formula; symmetry; system; theory; remark; result
ruthenium aluminide; Pm-3m; free-standing (111) slab, 0.78 nm thick,, 9 atomic layers thick, Al-terminated top and bottom, current in the [1-21] direction at 300 K; r2SCAN; not checked against measurements; "ballistic Landauer conductance per unit width at μ − EF = -0.2 eV 5.77 G₀/nm; ballistic Landauer conductance per unit width at μ − EF = -0.1 eV 6.02 G₀/nm; ballistic Landauer conductance per unit width at μ − EF = +0.1 eV 5.17 G₀/nm; ballistic Landauer conductance per unit width at μ − EF = +0.2 eV 6.27 G₀/nm"
iridium; Fm-3m; free-standing (111) slab, 1.11 nm thick,, 5-atomic-layer slab, ordered Cl adsorption on the top side at a coverage of 7.8 × 10¹⁴ atoms/cm², conduction along [10-1] at 300 K; PBEsol + non-self-consistent spin-orbit coupling on rescaled r2SCAN geometries; "not checked against measurements; the adsorbed atoms are so close that they probably repel and overlap"; "ballistic Landauer conductance per unit width at μ − EF = -0.2 eV 19.2 G₀/nm; ballistic Landauer conductance per unit width at μ − EF = -0.1 eV 19.4 G₀/nm; ballistic Landauer conductance per unit width at μ − EF = +0.1 eV 18.4 G₀/nm; ballistic Landauer conductance per unit width at μ − EF = +0.2 eV 18.3 G₀/nm"
rhodium; Fm-3m; free-standing (110) slab, 1.35 nm thick,, conduction along [001] at 300 K, 10 atomic planes thick; PBEsol on rescaled r2SCAN geometries; "not checked against measurements; functionals differ widely on its moments"; "ballistic-limit G/W 24.2 G₀/nm; Sharvin conductance per unit area 1.40 ×10¹⁵ S/m²; ballistic conductance per unit area relative to bulk 0.586; conductivity relative to bulk at the same constant relaxation time 0.354"
aluminum; Fm-3m; free-standing (111) slab, 0.69 nm thick,, 3-atomic-layer slab, ordered N adsorption on the top side at a coverage of 7.3 × 10¹⁴ atoms/cm², conduction along [1-21] at 300 K; r2SCAN; not checked against measurements; "ballistic Landauer conductance per unit width at μ − EF = -0.2 eV 8.24 G₀/nm; ballistic Landauer conductance per unit width at μ − EF = -0.1 eV 7.86 G₀/nm; ballistic Landauer conductance per unit width at μ − EF = +0.1 eV 6.68 G₀/nm; ballistic Landauer conductance per unit width at μ − EF = +0.2 eV 7.08 G₀/nm"
W; Im-3m; free-standing 0.48 nm thick (100) film, 3 atomic layers, 300 K, current along [001]; r2SCAN; "not checked against measurements; magnetic here, unlike the bulk, perhaps spuriously; functionals differ widely on its moments"; "ballistic Landauer conductance per unit width at μ − EF = -0.2 eV 9.61 G₀/nm; ballistic Landauer conductance per unit width at μ − EF = -0.1 eV 8.74 G₀/nm; ballistic Landauer conductance per unit width at μ − EF = +0.1 eV 7.85 G₀/nm; ballistic Landauer conductance per unit width at μ − EF = +0.2 eV 7.97 G₀/nm"
cobalt disilicide; Fm-3m; free-standing (111) slab, 1.23 nm thick,, 12-atomic-layer slab, both surfaces Si-terminated, unrelaxed spacing of 0.77 Å to the subsurface Co layer, ordered H adlayer (8.2 atoms/nm²) on the top surface, T = 300 K, transport along [1-21]; PBEsol on rescaled r2SCAN geometries; not checked against measurements; "ballistic-limit G/W 11.4 G₀/nm; Sharvin conductance per unit area 0.721 ×10¹⁵ S/m²; ballistic conductance per unit area relative to bulk 0.880; conductivity relative to bulk at the same constant relaxation time 0.674; ballistic conductance ratio G/G_clean (same crystallographic direction) 0.843"
molybdenum phosphide; P-6m2; free-standing (10-10) slab, 0.84 nm thick,, 6-atomic-layer slab with inequivalent surfaces, ordered N overlayer adsorbed on the P-terminated top at a coverage of 9.7 atoms nm⁻², current in the [0001] direction at 300 K; PBEsol on rescaled r2SCAN geometries; not checked against measurements; "ballistic Landauer conductance per unit width at μ − EF = -0.2 eV 7.03 G₀/nm; ballistic Landauer conductance per unit width at μ − EF = -0.1 eV 6.41 G₀/nm; ballistic Landauer conductance per unit width at μ − EF = +0.1 eV 7.37 G₀/nm; ballistic Landauer conductance per unit width at μ − EF = +0.2 eV 8.23 G₀/nm"
osmium; P6_3/mmc; free-standing (10-10) slab, 1.19 nm thick,, 10 atomic layers, both surfaces Os-terminated and cleaved 0.79 Å above the next layer, T = 300 K, transport along [0001]; RPBE on rescaled r2SCAN geometries; "not checked against measurements; functionals differ widely on its moments"; "ballistic Landauer conductance per unit width at μ − EF = -0.2 eV 16.1 G₀/nm; ballistic Landauer conductance per unit width at μ − EF = -0.1 eV 15.8 G₀/nm; ballistic Landauer conductance per unit width at μ − EF = +0.1 eV 15.5 G₀/nm; ballistic Landauer conductance per unit width at μ − EF = +0.2 eV 16.1 G₀/nm"
NiAl; Pm-3m; free-standing 1.07 nm thick (111) film, 13 atomic layers, both faces Al-terminated, with 7.1 O atoms/nm² adsorbed in an ordered layer on the top face, 300 K, current along [10-1]; r2SCAN; not checked against measurements; "ballistic Landauer conductance per unit width at μ − EF = -0.2 eV 7.75 G₀/nm; ballistic Landauer conductance per unit width at μ − EF = -0.1 eV 8.34 G₀/nm; ballistic Landauer conductance per unit width at μ − EF = +0.1 eV 7.17 G₀/nm; ballistic Landauer conductance per unit width at μ − EF = +0.2 eV 7.46 G₀/nm"
nickel monosilicide; Pnma; free-standing (001) slab, 1.67 nm thick,, atomic layers: 24, termination: Si on Ni (both faces), unrelaxed first interlayer spacing: 0.59 Å, temperature: 300 K, current direction: [010]; r2SCAN; "not checked against measurements; a slightly lower magnetic state may exist"; "ballistic Landauer conductance per unit width at μ − EF = -0.2 eV 10.2 G₀/nm; ballistic Landauer conductance per unit width at μ − EF = -0.1 eV 10.3 G₀/nm; ballistic Landauer conductance per unit width at μ − EF = +0.1 eV 11.5 G₀/nm; ballistic Landauer conductance per unit width at μ − EF = +0.2 eV 11.2 G₀/nm"
scandium trialuminide; Pm-3m; free-standing (111) slab, 0.47 nm thick,, conduction along [1-21] at 300 K, 2 atomic planes thick; r2SCAN; not checked against measurements; "ballistic-limit G/W 5.21 G₀/nm; Sharvin conductance per unit area 0.855 ×10¹⁵ S/m²; ballistic conductance per unit area relative to bulk 1.52; conductivity relative to bulk at the same constant relaxation time 0.763"
molybdenum; Im-3m; free-standing (110) slab, 0.67 nm thick,, 3-atomic-layer slab, ordered Cl adsorption on the top side at a coverage of 7.1 × 10¹⁴ atoms/cm², conduction along [001] at 300 K; PBEsol on rescaled r2SCAN geometries; "not checked against measurements; the adsorbed atoms are so close that they probably repel and overlap"; "ballistic-limit G/W 9.39 G₀/nm; Sharvin conductance per unit area 1.10 ×10¹⁵ S/m²; ballistic conductance per unit area relative to bulk 0.835; conductivity relative to bulk at the same constant relaxation time 0.512; ballistic conductance ratio G/G_clean (same crystallographic direction) 0.707"